Relaxed structures from a DFT study of the gas-phase oxidative addition Mo(C6H6)(CO)2 + H2O → MoH(C6H6)(OH)(CO)2

They can include metastable forms and fragments. Learned potentials proposed many of the starting structures.

A free molecule (8 C, 8 H, 1 Mo and 3 O atoms, singlet), relaxed in ωB97X-D3(BJ):
20
pbc="F F F"
Mo -0.042 -0.621 0.072
C 1.497 1.109 -0.054
H 2.571 1.054 0.125
C 0.597 1.351 1.039
H 0.978 1.506 2.047
C -0.783 1.536 0.749
H -1.472 1.726 1.574
C -1.307 1.247 -0.512
H -2.382 1.298 -0.691
C -0.406 0.853 -1.571
H -0.79 0.646 -2.57
C 0.995 0.952 -1.351
H 1.683 0.724 -2.167
C -1.259 -2.068 -0.664
O -1.95 -2.869 -1.088
C 1.276 -1.912 0.837
O 2.069 -2.628 1.251
H 0.78 -1.457 -1.164
O -1.26 -1.031 1.696
H -0.794 -1.417 2.443

The reactants' complex (8 C, 8 H, 1 Mo and 3 O atoms, singlet), relaxed in ωB97X-D3(BJ):
20
pbc="F F F"
Mo 0.453 -0.224 0.165
C -0.48 0.435 -1.756
H 0.002 0.466 -2.735
C -0.455 1.6 -0.916
H 0.026 2.519 -1.255
C -1.059 1.525 0.361
H -0.986 2.383 1.035
C -1.686 0.342 0.82
H -2.142 0.299 1.809
C -1.697 -0.807 -0.042
H -2.154 -1.735 0.305
C -1.176 -0.734 -1.358
H -1.213 -1.604 -2.015
C 2.052 -0.639 -0.907
O 2.931 -0.9 -1.615
C 0.721 -2.003 0.968
O 0.804 -3.081 1.383
O 1.669 0.87 1.825
H 1.866 0.203 2.495
H 2.525 1.085 1.432
